TASK gives V_O defect in the interface region of a-La2O3 on a-SiO2 (6.0 Å into the a-SiO2 from interface 1) (remark: one site in one model; a metastable level in HSE06; the same calculation in HSE06 missed its lab check) a thermodynamic transition level ε(-1/-2) relative to the valence band maximum of amorphous La2O3 of 4.08 eV. TASK predicts that V_O defect in the interface region of a-La2O3 on a-HfO2 (distance to interface 2 = 0.4 Å, in a-La2O3, nearest neighbors 1 × Hf, 3 × La) (remark: one site in one model; the same calculation in HSE06 missed its lab check) has a thermodynamic transition level ε(+1/0) relative to the valence band maximum of amorphous La2O3 of 3.65 eV.